DFT results

hafnon (HfO4Si), N_O-N_O, charge +1, spin 1/2, about C1 symmetry, nucleus: Hf with 6 O at 2.04 to 2.40 Å and 2 N at 2.14 to 2.25 Å, 2.14 Å from the atom with the most spin | HSE06 (remark: a lower, rearranged state exists; the isotropic part lacks core polarization) | ¹⁷⁷Hf A-tensor eigenvalue of smallest magnitude: -8.50 MHz | ¹⁷⁷Hf HFC principal value Aii (second largest in magnitude): -15.5 MHz | largest-magnitude principal value of the ¹⁷⁷Hf hyperfine tensor: -15.9 MHz
HfO4Zr (Pc), Y_Zr, polar orthorhombic phase, Hf and Zr in alternate (001) planes, charge 0, spin 1/2, about C1 symmetry, nucleus: Hf with 7 O at 2.09 to 2.24 Å, 2.11 Å from the atom with the most spin | HSE06 (remark: a lower, rearranged state exists; the isotropic part lacks core polarization) | ¹⁷⁷Hf A-tensor eigenvalue of smallest magnitude: -18.1 MHz | ¹⁷⁷Hf HFC principal value Aii (second largest in magnitude): -18.5 MHz | largest-magnitude principal value of the ¹⁷⁷Hf hyperfine tensor: -20.2 MHz